Simulation summary

ordered YTe0.5S0.5 in P63/mmc, hexagonal
functional: PBEsol
volume: 23.9 Å³ per atom

L12 Pt3In in Pm-3m, Bi substituting for Pt, 16.7% Bi
functional: rVV10
density of states within about 0.4 eV of the Fermi level: 0.487 states/eV per atom

Lu4Te3S2O2 in C2, monoclinic
functional: r2SCAN
volume: 24.4 Å³ per atom

NbCs2ClI5 in I4mm, tetragonal, tellurium atom occupying a chlorine lattice site, 1-in-4 replacement
functional: PET-MAD-S 1.6 (machine-learned potential)
substitution energy: 1.47 eV